KTlSeS [No. 46], uniaxial strain ε = +1.5% along [010] by DFT (r2SCAN) → ε(0) 11.5
BiSAt [No. 11] by DFT (r2SCAN) → ε(0) 28.1
ordered ZnS0.5Se0.25Te0.25 [No. 121] by DFT (PBEsol) (remark: doubtful) → ε(0) 10.3
KTlBa2Br6 [No. 146] by DFT (PBEsol) → ε(0) 7.2